According to DFT-r2SCAN, a random alloy of Zn0.375Mg0.625TiO3 [R-3] has a ΔE_mix of -0.9 meV/atom, a regular-solution coefficient of the mixing energy of -0.018 eV per shared site, a mass density of 4.39 g/cc and a deviation from Vegard's law, (V − V_Vegard)/V_Vegard of 0.0 %.
According to DFT-HSE06, tetragonal Ta4Rh5Sb5 (312) [I-4] (Rh termination above Ta4Rh3Sb4, from the bulk band edges) has an electron affinity (EA) of 3.38 eV.